Calculated properties

Si/Ti-terminated Ti5Si3(0001) with adsorbed SiF3 was studied in r2SCAN+rVV10//rev-vdW-DF2 (remark: the same calculation in rev-vdW-DF2 missed its lab check; run without spin, with rev-vdW-DF2's change with spin added; the program warned about an electronic state), where its formation energy w.r.t. HF(g) + SiH4(g) + H2(g) equals -5.85 eV. Within HISS, a Si vacancy near the interface of SiO2 on Si0.75Ge0.25(001) strained to Si (8.9 Å into the Si0.75Ge0.25 from interface 2, at a site bonded to 1 Ge + 3 Si, Fermi level at the VBM of Si0.75Ge0.25, against Si) (remark: one site in one model; not converged with the cell's size; not checked against measurements) is found to have a formation energy for a defect charge of +1 of 4.19 eV. Mo(N(CH3)2)2 adsorbed on Mo(321) was studied in rev-vdW-DF2 (remark: this method missed its lab check), where its formation energy referenced to solid Mo and gas-phase CH4, NH3 and H2 equals 1.36 eV. EtCp adsorbed on Ru(0001) was studied in optB88-vdW//rev-vdW-DF2 (remark: the same calculation in rev-vdW-DF2 missed its lab check), where its formation energy with CH4(g) and H2(g) as reference states equals 4.66 eV.